First-principles data

At the r²SCAN+rVV10 level, monoclinic BiCu4O3 [P2/c, monoclinic] (no spin) shows an energy of formation of -0.64 eV/atom.
According to DFT-r2SCAN, orthorhombic BaCr5Fe3 [Amm2, orthorhombic] has an energy of formation of 0.29 eV/atom.
At the DFT-r2SCAN level, tetragonal CuAuCdO [P4/nmm, tetragonal] shows an energy of formation of -0.64 eV/atom.
According to DFT-r2SCAN, W4MoSi [P4/nmm] has an energy of formation of -0.12 eV/atom.
At the DFT-r2SCAN level, orthorhombic Ho4Ga2AlSi2 [Amm2, orthorhombic] shows an energy of formation of -0.78 eV/atom.
According to DFT-r2SCAN, orthorhombic P3O7 [Pnma, orthorhombic] has an energy of formation of -2.05 eV/atom.
At the DFT-r2SCAN level, ScCr2Nb3N6 [P63/mcm] shows an energy of formation of -1.35 eV/atom.
At the DFT-r2SCAN level, Y2Co2Pd [I4/mmm] shows an energy of formation of -0.20 eV/atom.
At the r²SCAN+rVV10 level, RhSiSb [P21/c] shows an energy of formation of -0.40 eV/atom.
At the DFT-r2SCAN level, triclinic SrAgNbO4 [P1, triclinic] shows an energy of formation of -2.53 eV/atom.
According to DFT-r2SCAN, monoclinic Cs5Ge2TeS6 [C2/m, monoclinic] has an energy of formation of -1.11 eV/atom.
At the r²SCAN+rVV10 level, triclinic AgSiTe2 [P-1, triclinic] shows an energy of formation of -0.08 eV/atom.
At the DFT-r2SCAN level, monoclinic Ir2O3 (iridium(III) oxide) [Pm, monoclinic] shows an energy of formation of -0.79 eV/atom.
At the DFT-r2SCAN level, monoclinic Ti5NiN [C2/m, monoclinic] shows an energy of formation of -0.70 eV/atom.
According to DFT-r2SCAN, monoclinic LiCa6Ni5N6 [P2/m, monoclinic] has an energy of formation of -0.78 eV/atom.
According to DFT-r2SCAN, tetragonal Ta3B [P42/n, tetragonal] has an energy of formation of -0.38 eV/atom.
At the DFT-PBEsol level, Nb2Mn2Al [C2/m] shows an energy of formation of -0.20 eV/atom.
At the r²SCAN+rVV10 level, orthorhombic Sn2Se3 (tin sesquiselenide) [Pnma, orthorhombic] shows an energy of formation of -0.45 eV/atom.
At the DFT-r2SCAN level, rhombohedral Ru3O8 [R3, rhombohedral] shows an energy of formation of -0.82 eV/atom.
According to DFT-r2SCAN, orthorhombic MgNb2N4 [Cmcm, orthorhombic] has an energy of formation of -1.06 eV/atom.
According to DFT-r2SCAN, Fe3NS2 [Cmc21] has an energy of formation of -0.36 eV/atom.
According to DFT-r2SCAN, LaRh3B2 [P6/mmm] has an energy of formation of -0.72 eV/atom.
According to DFT-r2SCAN, tetragonal Mg5Cu2As4 [P-4m2, tetragonal] has an energy of formation of -0.53 eV/atom.
At the DFT-r2SCAN level, monoclinic FeSi3 [C2/c, monoclinic] shows an energy of formation of -0.12 eV/atom.